Compound, Case, Functional, Remark, Free-surface segregation energy from a substitutional site in bulk Mo (negative if bound) (solute at its most stable site on either fracture surface) [eV]
Sc-doped Σ5 (210)[001] symmetric tilt grain boundary of bcc Mo, areal solute density 1/0.89 nm⁻², r2SCAN meta-GGA, not checked against measurements, -1.70